First-principles data

[r²SCAN+rVV10] clean Si(001)-2×1, reaction H2O(g) → OH* + H* (dissociative adsorption) at the two atoms of one dimer (bare Ge and bare Ge), 2.36 nm² cell (remark: this method missed its lab check on barriers): ΔE_TS with reactants at infinite separation as reference = 0.12 eV, reverse barrier = 1.44 eV
[optB88-vdW//r²SCAN+rVV10] dried amorphous SiO2, with strained, exposed Si and 1.4 free OH per nm², reaction O-H* + Hf(NMe2)4 → O-Hf(NMe2)3* + HNMe2 (Hf(NMe2)4 = tetrakis(dimethylamido)hafnium) at a full inhibitor layer of butanethiol (bound by BuSH → C4H9S* + H*; 0.7 per nm²), 1.45 nm² cell (remark: not checked against measurements; from a constrained structure, not a true saddle; one patch of a glass that a learned potential made; the slab has a lower form): ΔE‡ relative to the separated reactants = -1.22 eV, reaction barrier from the adsorbed state = 0.97 eV
[optB88-vdW//r²SCAN+rVV10] a-Si3N4 with 4.3 NH2/nm² and 4.3 NH/nm², reaction [C6H4N3]* + HfCl4 → Cl* + [C6H4N3]HfCl3 at a full inhibitor layer of benzotriazole (bound by benzotriazole + NH2* → C6H4N3* + NH3; 3.4 per nm²), 1.16 nm² cell (remark: not checked against measurements; its edge-sharing tetrahedra may be unusually reactive; one patch of a glass that a learned potential made; the slab has a lower form): ΔE‡ relative to the separated reactants = 1.14 eV, reaction barrier from the adsorbed state = 1.89 eV, ΔE_rxn (separated reactants → adsorbed products) = -0.32 eV, ΔE, separated reactants → separated products = 0.42 eV
[r²SCAN+rVV10] amorphous HfO2 with 6.7 OH per nm², reaction O-[C6H11]* + MoCl5 → O-MoCl4* + [C6H11]Cl at a full inhibitor layer of 3-hexyne (bound by hexyne + H* → C6H11*; 2.5 per nm²), 1.19 nm² cell (remark: not checked against measurements; an unconfirmed saddle; one patch of a glass that a learned potential made): ΔE‡ relative to the separated reactants = 0.54 eV
[rev-vdW-DF2 on r²SCAN+rVV10 geometries] a-SiO2 (1 OH per 6 Si, Si36O75H6 supercell), reaction Si-OH + NH3 → Si-NH2 + H2O of one molecule with one Si-OH bond, at one 1.62 Å bond picked for a low product, with the attacked Si bonded to 4 O, and the leaving O to 1 H and 1 Si at an angle of 114° to the bond (remark: barely checked against measurements; the glass is a bond-switching model; probably about 0.2 eV too low, to judge by coupled cluster on molecules; the highest of 2 saddles): energy of the transition state with respect to the separated reactants (free molecule and glass) = 1.11 eV
[optB88-vdW//r²SCAN+rVV10] Cu native-oxide surrogate, Cu2O(100) with 5.6 bridging OH per square nanometer, reaction Ru(EtCp)2 → C14H17Ru* + H* (by C-H scission, and then H2O leaves to the gas; Ru(EtCp)2 = bis(ethylcyclopentadienyl)ruthenium) at a full inhibitor layer of ethanol (bound by EtOH + OH* → C2H5O* + H2O; 5.6 per nm²), less one molecule per cell,, 1.43 nm² cell (remark: not checked against measurements; from a constrained structure, not a true saddle; the highest top is that of the by-product's leaving): ΔE‡ relative to the separated reactants = 1.05 eV, reaction barrier from the adsorbed state = 1.95 eV, energy of an earlier top, at which the bonds change (relative to the separated reactants) = 0.80 eV
[r²SCAN+rVV10] hydrogenated amorphous silicon carbonitride (a-SiCN:H, 21 at.% H, Si46N32C26H28 cell), reaction Si-C + NH3 → Si-NH2 + H-C of one molecule with one Si-C bond, at one 1.92 Å bond picked for a low transition state, with the attacked Si bonded to 1 H, 1 N and 2 C, and the leaving C to 1 H and 3 Si at angles of 97°, 112° and 133° to the bond (remark: barely checked against measurements; the glass is a bond-switching model; this glass's gap and easiest reactions may be those of defects; probably about 0.2 eV too low, to judge by coupled cluster on molecules): energy of the transition state with respect to the separated reactants (free molecule and glass) = 0.57 eV, activation energy E_a from the lowest-energy pre-reaction state at the bond = 1.08 eV
[optB88-vdW//r²SCAN+rVV10] clean Mo(110) surface, reaction Mo(NMe2)4 → Mo(NMe2)3* + NMe2* (Mo(NMe2)4 = tetrakis(dimethylamido)molybdenum) at a full inhibitor layer of acetylacetone (enol) (bound by Hacac → C5H7O2* + ½ H2; 3.3 per nm²), 1.54 nm² cell (remark: not checked against measurements; from a constrained structure, not a true saddle; the inhibitors move aside, over an unknown barrier): ΔE‡ relative to the separated reactants = 4.24 eV, reaction barrier from the adsorbed state = 5.13 eV, ΔE_TS, inhibited minus uninhibited surface, each at its best site = 8.07 eV
[ωB97M-V//r²SCAN+rVV10] amorphous Al2O3 with 7.2×10¹⁴ OH/cm², reaction Ru(tmm)(CO)3 → Ru(tmm)(CO)2* + CO (Ru(tmm)(CO)3 = tricarbonyl(trimethylenemethane)ruthenium) at a full inhibitor layer of bis(dimethylamino)dimethylsilane (bound by SiMe2(NMe2)2 + H* → SiC4H12N* + C2H7N; 1.8 per nm²), less one molecule per cell,, 1.11 nm² cell (remark: not checked against measurements; an unconfirmed saddle; one patch of a glass that a learned potential made; the slab has a lower form): ΔE‡ relative to the separated reactants = 0.82 eV, reaction barrier from the adsorbed state = 1.70 eV, ΔE_TS, inhibited minus uninhibited surface, each at its best site = 0.12 eV
[rev-vdW-DF2//r²SCAN+rVV10] clean W(110) surface, reaction Ru(tmm)(CO)3 → C7H5O3Ru* + H* (by C-H scission; Ru(tmm)(CO)3 = tricarbonyl(trimethylenemethane)ruthenium) at a full inhibitor layer of 3-hexyne (bound by hexyne → C6H9* + ½ H2; 3.4 per nm²), 1.48 nm² cell (remark: not checked against measurements; the top may be a constrained point on the way into the layer): ΔE‡ relative to the separated reactants = 2.87 eV, reaction barrier from the adsorbed state = 3.28 eV, ΔE_TS, inhibited minus uninhibited surface, each at its best site = 7.87 eV
[PBE0-D3(BJ) on r²SCAN+rVV10 geometries] amorphous silicon oxycarbide with 9% C and no H (modelled as Si42C10O64), reaction Si-O + HF → Si-F + H-O of one molecule with one Si-O bond, at one 1.67 Å bond picked for a low transition state, with the attacked Si bonded to 4 O, and the leaving O to 2 Si at an angle of 133° to the bond (remark: barely checked against measurements; the glass is a bond-switching model; probably about 0.2 eV too low, to judge by coupled cluster on molecules): energy of the transition state with respect to the separated reactants (free molecule and glass) = 0.17 eV, activation energy E_a from the lowest-energy pre-reaction state at the bond = 0.67 eV
[rev-vdW-DF2//r²SCAN+rVV10] clean Ru(0001) surface, reaction Hf(NMe2)4 → C8H23HfN4* + H* (by C-H scission; Hf(NMe2)4 = tetrakis(dimethylamido)hafnium) at a full inhibitor layer of HCOOH (bound by HCOOH → CHO2* + ½ H2; 7.6 per nm²), less one molecule per cell,, 1.57 nm² cell (remark: not checked against measurements; the inhibitors move aside, over an unknown barrier): ΔE‡ relative to the separated reactants = -0.20 eV, reaction barrier from the adsorbed state = 0.58 eV, ΔE_TS, inhibited minus uninhibited surface, each at its best site = 2.64 eV, ΔE_rxn (separated reactants → adsorbed products) = -0.80 eV